## eulytite (bismuth orthosilicate), tellurium at the bismuth position, 1 out of 8
r²SCAN results
net spin moment of the cell: 1 μB

## InAl5Sb6 (indium aluminum antimonide) (P3m1), lead at the indium position, 1 out of 4
LDA results
remark: doubtful
net spin moment of the cell: 0.491 μB
largest spin moment on one atom: 0.146 μB